First-principles data

1. Al in Fm-3m, #225, (111)[11-2] shear at a constant hydrostatic pressure of 4 GPa, other stress components relaxed, stress and strain relative to the hydrostatic state: r2SCAN meta-GGA separation of the neighboring aluminum atoms pulled apart most when sheared to 0% strain 2.783 Å, separation of the neighboring aluminum atoms pulled apart most when sheared to 1.4% strain 2.802 Å, separation of the neighboring aluminum atoms pulled apart most when sheared to 3.5% strain 2.830 Å, separation of the neighboring aluminum atoms pulled apart most when sheared to 7% strain 2.881 Å, separation of the neighboring aluminum atoms pulled apart most when sheared to 10.5% strain 2.937 Å, separation of the neighboring aluminum atoms pulled apart most when sheared to 14% strain 2.995 Å